1. (0001) face of beta-Si3N4 carrying 6.0 NH2 sites and 6.0 NH sites per nm², band of the symmetric C-H stretch of CH3 bonded to N (mixed with the C-H stretch of CH3 bonded to N; 2 modes per cell) at the reacting site after the step N-H* + Mo(NtBu)2(NMe2)2 → N-Mo(NtBu)2(NMe2)* + HNMe2, A_cell = 1.5 nm²: rev-vdW-DF2 (remark: not checked against measurements; the product may have lower forms) infrared intensity (per cell, field normal to the surface) 55 km/mol
2. NbB2 (P6/mmm, hexagonal), rhodium-on-niobium substitution (Rh_Nb): optB86b-vdW on r2SCAN geometries (remark: not checked against measurements) solution energy (against bulk Rh and bulk Nb) 2.43 eV